Calculated properties

At the r2SCAN+rVV10 level, an anti-aligned PtS₂ bilayer with a lateral offset midway between those of AbC AcB and AbC BaC stacking (P = 8 GPa along the layer normal, ABC notation starting at the bottom, uppercase for anion sites) (remark: not checked against measurements) shows an enthalpy relative to the AbC AcB stacking configuration of 78.83 meV per unit cell and an interlayer gap Δz between the interfacial atomic planes of 2.447 Å.

At the rev-vdW-DF2 level, antiparallel bilayer ZrSe₂ with eclipsed interfacial anions (AbC CbA stacking) (P = 8 GPa along the layer normal, ABC notation starting at the bottom, uppercase for anion sites) (remark: not checked against measurements; sensitive to the choice of valence shells) shows an enthalpy relative to the AbC AcB stacking configuration of 346.49 meV per unit cell and an interlayer gap Δz between the interfacial atomic planes of 2.994 Å.

According to r2SCAN+rVV10, antiparallel bilayer SnSe₂ with eclipsed interfacial anions (AbC CbA stacking) (P = 8 GPa along the layer normal, ABC notation starting at the bottom, uppercase for anion sites) (remark: not checked against measurements) has an enthalpy relative to the AbC AcB stacking configuration of 578.09 meV per unit cell and an interlayer gap Δz between the interfacial atomic planes of 3.221 Å.

At the optB86b-vdW level, antiparallel bilayer HfS₂ with eclipsed interfacial anions (AbC CbA stacking) (P = 2 GPa along the layer normal, ABC notation starting at the bottom, uppercase for anion sites) (remark: not checked against measurements; sensitive to the choice of valence shells) shows an enthalpy relative to the AbC AcB stacking configuration of 122.60 meV per unit cell and an interlayer gap Δz between the interfacial atomic planes of 3.240 Å.